rhombohedral In4PAsSb2 (space group R3m) was studied in PBEsol (remark: without LO-TO splitting), where its maximum zone-center phonon frequency (no LO-TO splitting) equals 291 1/cm. Within HISS, tetragonal YScIn2N4 (space group P4mm) (ε_biax = -1% in the (001) plane) (remark: without LO-TO splitting) is found to have a maximum zone-center phonon frequency (no LO-TO splitting) of 655 1/cm.